DFT results

A sheet of BiSbSeTe2 in R3m (1 layer) was studied in DFT-LDA, where its hole mass (harmonic mean over directions) equals 0.262 m_e.

Within GGA-PBEsol, ordered Ge0.5Sn1.5SiN4 in No. 6 (remark: doubtful) is found to have a hole mass (harmonic mean over directions) of 8.486 m_e.

Within r²SCAN, Al2PO5 in P-1 (remark: doubtful) is found to have a hole mass (harmonic mean over directions) of 4.998 m_e.

Within GGA-PBE, AlTaO4 in Cmmm is found to have a hole mass (harmonic mean over directions) of 1.640 m_e.